Simulation summary

According to r²SCAN with HSE06 band edges, HfN in contact with SiGe(110) (remark: this method failed a lab check: a barrier's change between two nitrides or other such compounds on Si or Ge) has an electron barrier of 0.826 eV and a hole barrier of 0.208 eV. At the HSE06 + spin-orbit coupling level, the interface of InGaAs (In content 37.5%) with InGaAs (In content 18.75%) grown on In₀.₁₂₅Al₀.₈₇₅As(001) shows an electron barrier from the first layer into the second of 0.130 eV, a hole barrier from the first layer into the second of 0.0735 eV, a calculated first layer's gap of 0.788 eV and a calculated second layer's gap of 0.992 eV.